Simulation summary

La<sub>4</sub>Bi<sub>3</sub>As in No. 65 by r2SCAN+rVV10 -> product of resistivity and electron mean free path along the least favourable axis 264 ×10⁻¹⁶ Ω m²
Mg<sub>12</sub>Pd<sub>5</sub>Ga<sub>2</sub> in No. 12 by r²SCAN -> product of resistivity and electron mean free path along the least favourable axis 21.7 ×10⁻¹⁶ Ω m²